formula, system, method, remark, mean bond distance from surface O to its 2 nearest-neighbor cations [Å], mean net Bader charge of surface O coordinated to 2 metal atoms [e], mean bond distance from surface O to its 3 nearest-neighbor cations [Å], mean net Bader charge of surface O coordinated to 3 metal atoms [e]
isolated slab with 8 metal-atom layers built from bulk antipolar Pbca ZrO₂ in the (201) orientation, "orientation given in the axes of a 10.1 × 5.3 × 5.1 Å cell, both faces clean", r2SCAN+rVV10, not checked against measurements, 2.06, -1.33, 2.14, -1.31